First-principles data

According to r²SCAN, MgNa2O4Si in Pna21 has a mean Bader atomic volume of sodium of 8.8 Å³, a mean Bader atomic volume of magnesium of 5.1 Å³, a mean Bader atomic volume of silicon of 2.8 Å³ and a mean Bader atomic volume of oxygen of 18.9 Å³.
At the r²SCAN level, Pt5Sc6Zn in Immm shows a mean Bader atomic volume of scandium of 10.3 Å³, a mean Bader atomic volume of platinum of 26.6 Å³ and a mean Bader atomic volume of zinc of 18.9 Å³.
According to r²SCAN, Mo3Ta3W2 in Immm has a mean Bader atomic volume of tantalum of 15.2 Å³, a mean Bader atomic volume of tungsten of 17.3 Å³ and a mean Bader atomic volume of molybdenum of 17.1 Å³.
According to r²SCAN, Ba2Ga3In6 in P-62m has a mean Bader atomic volume of barium of 29.2 Å³, a mean Bader atomic volume of indium of 28.6 Å³ and a mean Bader atomic volume of gallium of 25.1 Å³.